First-principles data

We ran transition-state theory on ωB97M-V//r2SCAN+rVV10 on the reaction O-H* + HfCp2Me2 → O-Hf(C5H5)2Me* + CH4 (HfCp2Me2 = bis(cyclopentadienyl)dimethylhafnium) at a full inhibitor layer of butylphosphonic acid (bound by BuPO3H2 + OH* → PC4H10O3* + H2O; 3.4 per nm²) on a-SiO2 slab with 4.1 surface OH per nm² (surface cell area 1.45 nm², p = 10 Pa) (remark: not checked against measurements; from a constrained structure, not a true saddle; one patch of a glass that a learned potential made; the final products' energy is unknown; the slab has a lower form; with estimated vibrations) and found that its log10 of the net rate per site in s⁻¹, ignoring competing reactions (150 °C) is -30.3, its log10 of the net rate per site in s⁻¹, ignoring competing reactions (250 °C) is -24.9 and its log10 of the net rate per site in s⁻¹, ignoring competing reactions (350 °C) is -21.1.